Within LDA on r2SCAN+rVV10 geometries, a free-standing (101) film of 12 cation layers cut from polar orthorhombic (Pca21) ZrO2 (polar axis c, bare, faces named by its polarization as cut) (remark: not checked against measurements) is found to have a ΔE_bulk of the parent phase relative to the m-phase (P21/c) of 40.1 meV per cation.